Simulation summary

Calculations on a rhodium-for-zinc substitution in wurtzite ZnO (charge state 0, 3 unpaired spins, defect concentration 1e20 cm⁻³) with HSE06 (partly with r²SCAN force constants) + T-matrix and Boltzmann transport (remark: the same calculation in r2SCAN missed its lab check; leaves out scattering by the defect's spin or reorientation) yield a mean phonon-defect scattering rate at 1.5 THz (force-constant perturbation only) of 1.8 ns⁻¹, a mean phonon-defect scattering rate at 2 THz (force-constant perturbation only) of 12 ns⁻¹, a mean phonon-defect scattering rate at 3 THz (force-constant perturbation only) of 40 ns⁻¹ and a mean phonon-defect scattering rate at 4 THz (force-constant perturbation only) of 31 ns⁻¹.

Calculations on interstitial P in wurtzite GaN [P63mc] (neutral, 1 unpaired electron, 1e20 defects/cm³) with r²SCAN + T-matrix and Boltzmann transport (remark: this method missed its lab check; leaves out scattering by the defect's spin or reorientation) yield a mean phonon-defect scattering rate at 1 THz (force-constant perturbation only) of 0.20 ns⁻¹, a mean phonon-defect scattering rate at 1.5 THz (force-constant perturbation only) of 1.2 ns⁻¹, a mean phonon-defect scattering rate at 2 THz (force-constant perturbation only) of 4.5 ns⁻¹, a mean phonon-defect scattering rate at 3 THz (force-constant perturbation only) of 44 ns⁻¹, a mean phonon-defect scattering rate at 4 THz (force-constant perturbation only) of 130 ns⁻¹ and a mean phonon-defect scattering rate at 6 THz (force-constant perturbation only) of 80 ns⁻¹.

With PBEsol (partly with r²SCAN force constants) + T-matrix and Boltzmann transport, we obtain for a cobalt-for-indium substitution in ZnInGaO4 [#160] (ordered approximant, q = +1 defect with 1 unpaired e⁻, 1E20 defects/cc, free-carrier scattering not included) (remark: the same calculation in r2SCAN missed its lab check on dopants that give free carriers; the defect's scattering is probably a little low; leaves out scattering by the defect's spin or reorientation; the change in the bonds probably reaches beyond the atoms calculated; the real, disordered material conducts heat much less well; sensitive to a small gap between the defect's levels) a mean phonon-defect scattering rate at 0.5 THz (force-constant perturbation only) of 0.025 ns⁻¹, a mean phonon-defect scattering rate at 1 THz (force-constant perturbation only) of 0.39 ns⁻¹, a mean phonon-defect scattering rate at 1.5 THz (force-constant perturbation only) of 2.0 ns⁻¹, a mean phonon-defect scattering rate at 2 THz (force-constant perturbation only) of 5.5 ns⁻¹, a mean phonon-defect scattering rate at 3 THz (force-constant perturbation only) of 28 ns⁻¹ and a mean phonon-defect scattering rate at 4 THz (force-constant perturbation only) of 74 ns⁻¹.

With PBEsol (partly with r²SCAN force constants) + T-matrix and Boltzmann transport, we obtain for a chromium-for-aluminum substitution in wurtzite AlN (charge state 0, 3 unpaired spins, defect concentration 1e20 cm⁻³) (remark: the same calculation in r2SCAN missed its lab check; leaves out scattering by the defect's spin or reorientation; from a small supercell, whose images affect the defect strongly; the force constants are rough; sensitive to a small gap between the defect's levels) a mean phonon-defect scattering rate at 2 THz (force-constant perturbation only) of 4.9 ns⁻¹, a mean phonon-defect scattering rate at 3 THz (force-constant perturbation only) of 46 ns⁻¹, a mean phonon-defect scattering rate at 4 THz (force-constant perturbation only) of 160 ns⁻¹, a mean phonon-defect scattering rate at 6 THz (force-constant perturbation only) of 100 ns⁻¹, a mean phonon-defect scattering rate at 8 THz (force-constant perturbation only) of 60 ns⁻¹ and a mean phonon-defect scattering rate at 12 THz (force-constant perturbation only) of 36 ns⁻¹.